Within r2SCAN, the (113) facet of V5B6 in Pmma is found to have a work function of 4.65 eV.
NaCaSnSbO6 in R-3 was studied in r2SCAN, where its shear modulus equals 47.9 GPa and its tensile modulus equals 124 GPa.
Within r2SCAN, Y2Nb2O7 in I4_1md is found to have a mass per unit volume of 5.85 g/cc, an energy above the lowest-energy combination of other phases of 68 meV per atom and a cohesive energy Ec of 7.04 eV per atom.
The (100) facet of perovskite CaTiO3 in Pnma was studied in r2SCAN, where its surface formation energy equals 1.13 J/m2.